Calculated properties

HISS gives Fe1 Nb6 Sb2 in P-62m (lattice parameters set to Zr6FeSb2 values) a DOS within ~0.2 eV of EF of 0.555 states/eV per atom.
r2SCAN gives K4Au4SnGe in C2 a cell volume per atom of 28.4 Å³ per atom.
PET-OMat-S (machine-learned potential) gives Co1 Cu2 Pt2 in P-3m1 (-2.4% axial strain in the [0001] direction) a cell volume per atom of 13.3 Å³ per atom.
PBEsol predicts that Al1 N4 Sc2 Y1 in C2/m (biaxial ε∥ = +2%, (010) plane) has a cell volume per atom of 11.7 Å³ per atom.
PET-OMat-S (machine-learned potential) predicts that S2 Sc3 Se2 in C2/m (+2% axial strain in the [010] direction) has a cell volume per atom of 22.7 Å³ per atom.
r2SCAN+D4 gives AgAu3Al4O8 in R-3m a conduction-band effective mass of 0.64 mₑ.
PBEsol gives As1 Bi2 Cl1 Se1 in I-4m2 a heat of formation of 0.00 eV per atom.
LDA (VWN) predicts that Sc2HfAs3 in I4/mmm has a DOS within ~0.2 eV of EF of 0.293 states/eV per atom.
BEEF-vdW gives Ba2 Hf1 O6 Ta1 in P4/mmm (biaxial ε∥ = -2%, (110) plane) a cell volume per atom of 14.1 Å³ per atom.
EAM (force field) predicts that Ag1 Ni7 in Fmm2 has a modulus of rigidity (Hill average) of 57.91 GPa, a Young's modulus E in the Hill approximation of 152.2 GPa, a Poisson's ratio (Voigt–Reuss–Hill average) of 0.314, a longitudinal acoustic velocity (polycrystalline average) of 4.870 km/s, a transverse sound velocity vt of the polycrystalline aggregate of 2.534 km/s and a θD from elastic constants of 369.4 K.
As measured, MnS (wurtzite, P63mc) at ambient pressure has an ordered moment of 5 μB (for Mn). BLYP gives wurtzite MnS (external pressure of 1 GPa) (remark: not the ground state) a maximum atom-resolved spin moment of 4.239 Bohr magnetons.
SevenNet-0+D3(BJ) (machine-learned potential) predicts that Al2 Ga1 S3 in C2/m has a compression modulus of 34 GPa.
HSE06 gives Ga3Al2P4Sb in R3m a computed energy band gap of 0.67 eV.
r2SCAN+D3(BJ) gives NbS2 in P-6m2 (+3% shear strain between [11-20] and [1-100]) an avg. NN distance rNN of 2.460 Å, a minimum distance from S to its nearest neighbors of 2.458 Å and a longest center-to-vertex distance in the S coordination polyhedron of 2.483 Å.
PET-MAD-S 1.6 (machine-learned potential) predicts that Mo1 Nb1 Ta1 W1 in Imm2 has a cell volume per atom of 16.9 Å³ per atom.
LDA gives Pd1 Ru6 Sn4 in P3m1 (external pressure of 9 GPa) a magnetic moment per atom of 0.00 μB/atom.
r2SCAN predicts that monoclinic AlNbO4 (+1.5% axial strain in the [010] direction) (remark: doubtful) has a conduction-band effective mass of 1.34 mₑ.
r2SCAN gives Cu2 Fe3 Ir3 in Cmmm a cell volume per atom of 12.9 Å³ per atom.
rSCAN gives Br3 Cl4 Cs4 I1 Pb2 in Amm2 a computed energy band gap of 2.90 eV.
PBEsol predicts that Al1 Ni1 Pd6 in P4/mmm has a DOS within ~0.2 eV of EF of 1.382 states/eV per atom.
r2SCAN gives Sc3Au2Al4 in C2/m a mean Al-site bond distance (CN = 3) of 2.576 Å.
HSE06+D3 predicts that C7H5Br2NO2 in P-1 (external pressure of 3 GPa) has a longest center-to-vertex distance in the N coordination polyhedron of 1.363 Å and a volume change of -15.65 %.
HSE06 gives F7 Pb1 Sb1 in P-1 a conduction-band effective mass of 1.01 mₑ.
optPBE-vdW gives Cl3 Sc1 in Pmmn a median photon energy of the optical transitions of 6.801 eV.
PBEsol gives Bi1 Ga1 S3 Se2 Sn2 in Cm a median photon energy of the optical transitions of 2.700 eV.
r2SCAN predicts that Ba1 H1 Mg1 P1 in P4/nmm (lattice parameters set to BaMgAsH values) has an elastic stiffness constant C33 of 46.00 GPa, an elastic stiffness constant C44 of 22.80 GPa, a Poisson's ratio (Voigt–Reuss–Hill average) of 0.207, a longitudinal acoustic velocity (polycrystalline average) of 4.428 km/s, a transverse sound velocity vt of the polycrystalline aggregate of 2.691 km/s and a θD from elastic constants of 310.6 K.
HSE06+D3 predicts that Al2 Ca2 Te5 in P-3m1 ((0001) in-plane biaxial strain of +1.6%, no out-of-plane cell relaxation) has an avg. NN distance rNN of 2.766 Å, a minimum distance from Te to its nearest neighbors of 2.507 Å and a longest center-to-vertex distance in the Te coordination polyhedron of 3.159 Å.
PBEsol gives Al3 Ba1 H3 Ra2 Si3 in R3 a modulus of rigidity (Hill average) of 38.88 GPa, a Young's modulus E in the Hill approximation of 93.42 GPa, an elastic stiffness constant C11 of 126.0 GPa, an elastic stiffness constant C12 of 31.11 GPa and an elastic stiffness constant C13 of 27.23 GPa.
LDA predicts that TeSO4 in C2/c has a harmonic mean of the directional hole effective masses of 2.445 mₑ.
MACE-MPA-0 (machine-learned potential) gives Cd1 Cu2 Ge1 S3 Se1 in P1 (P1-type order, 67% pairs of dissimilar atoms) a relative energy taking the Cm atomic ordering with 67% unlike-species pairs as zero of 15.24 meV/atom.
PBEsol gives Mo1 O12 W3 in I4mm (+1.2% axial strain in the [100] direction) a cell volume per atom of 14.0 Å³ per atom.
PBEsol predicts that Co2 Sc1 Sn1 in P4/mmm (P4/mmm-type order, 33% pairs of dissimilar atoms) has a density of 7.968 g/cm³ and an avg. NN distance rNN of 2.662 Å.